DFT results

* PtPd₃In₄ (space group R3): r2SCAN electronic DOS in a window of about ±0.4 eV centered on the Fermi energy 0.283 states/eV per atom
* BaPdZn₂ (space group Cmcm), Ag_Pd, 1 in every 8 substituted: HSE06 substitution energy 1.34 eV
* SrCa₂Pd₂ (space group P4/mbm), Pt_Pd, 1 in every 12 substituted: PBEsol electronic DOS in a window of about ±0.4 eV centered on the Fermi energy 0.430 states/eV per atom
* SrScPt₂Zn(1 0 0) (space group I4̄m2), 6.3 Å thick: PBEsol E_vac − EF 3.61 eV
* MgPbSe₂ (space group R3m): r²SCAN+rVV10 CBM effective mass 0.37 m₀
* cubic FeZrF₆, neutral V_Fe, vs. pure elements, 32 atoms/cell: r²SCAN+rVV10 (remark: doubtful: the run may have ended in a false, metastable or unconverged electronic or spin state) defect formation energy 1.81 eV
* Ge₂Si₅ (space group C2/m): SevenNet-l3i5 (machine-learned potential) volume 21.3 Å³/atom
* Pt₃Cu₂(101̄1) (space group R3̄m), 9.4 Å thick: r2SCAN γ_surf 2.04 J m-2
* VFePt₂ (space group P4/mmm), neutral v_V, vs. pure elements, 32 atoms/cell: PBEsol (remark: doubtful) defect formation energy 1.80 eV
* Sc2HfIr2 (space group P-3m1), (11-20) surface, 4.5 Å film: HSE06 electronic DOS in a window of about ±0.2 eV centered on the Fermi energy 0.750 states/eV per atom
* TiNbCo8Al2 (space group P3m1), neutral Al-on-Co antisite (site 4 of 4), 36-atom cell: r2SCAN (remark: doubtful) electronic DOS in a window of about ±0.4 eV centered on the Fermi energy 0.936 states/eV per atom, spin polarization around the Fermi energy -37.66 %, net spin magnetic moment per cell 29.34 μ_B, largest local magnetic moment (spin contribution) 1.865 μ_B
* CsRb3Cu2As2 (space group Pm), neutral Rb vacancy (next to 4 As, 2 Cs, 4 Cu and 5 Rb), 32-atom cell, from the pure elements: r²SCAN+D4 defect formation energy 1.11 eV
* D022 NbAl3 (space group I4/mmm), Cd substituting for Al (site 2 of 2), 1 in 27: PET-OMat-S (machine-learned potential) substitution energy 1.08 eV
* Pd₂Al(0 0 1) (space group Pnma), 3.9 Å thick: HSE06 (remark: doubtful: it includes the strain energy of another functional's geometry) γ_surf 1.74 J m-2
* YCu₂Zn₃ (space group P6/mmm), Cd_Cu, 1 in every 12 substituted: r²SCAN+SOC electronic DOS in a window of about ±0.4 eV centered on the Fermi energy 0.421 states/eV per atom
* rubidium ozonide(0 0 1) (space group P2₁/c), 7.4 Å thick: HSE06 VBM depth below vacuum 4.81 eV
* Ba2CaAg2S4 (space group C2/m): r2SCAN volume 24.7 Å³/atom
* In8PAs3Sb4 (space group Cm), Ge substituting for Sb (site 2 of 4), 1 in 12: r2SCAN length of lattice vector a 7.686 Å, cell length b 4.440 Å, c-axis lattice parameter 29.28 Å, average distance from the dopant site to its 4 nearest neighbors 2.606 Å, lattice volume change on a per-atom basis -1.046 %
* ScCoTiSi₂ (space group C2/m): MACE-MPA-0 (machine-learned potential) enthalpy of formation -0.80 eV/atom
* Li2AlPt3Pd6 (space group C2/m): HISS calculated band gap 0.00 eV
* chalcopyrite cadmium germanium arsenide, Be_Cd, 1 in every 8 substituted: HSE12s calculated largest Eg near the Fermi energy 0.734 eV, calculated E_LUMO − E_HOMO 0.734 eV; vs experimental value: undoped CdGeAs2 (chalcopyrite, I-42d): band gap 0.53 eV (298 K)
* Y₅Mo₂S₁₂ (space group C2/m): PET-OMat-S (machine-learned potential) enthalpy of formation -1.52 eV/atom
* Hf₄SiP (space group P4/mcc): r2SCAN electronic DOS in a window of about ±0.4 eV centered on the Fermi energy 0.357 states/eV per atom
* TaPt (space group Pmma): r2SCAN volume 16.1 Å³/atom